DFT results

Ba2TiZrO6 (P4/mmm), on the lattice of Ba2HfZrO6; PBEsol; mean NN distance 2.214 angstrom; average nearest-neighbor distance at the 6-coordinate Ti site 2.052 angstrom
TaSnS₄, two-dimensional crystal; PBEsol; mean NN distance 2.478 angstrom; thickness t measured between outermost atomic centres 2.880 angstrom; unit cell dimension a 3.499 angstrom; cell length b 6.431 angstrom; average nearest-neighbor distance at the 3-coordinate S site 2.532 angstrom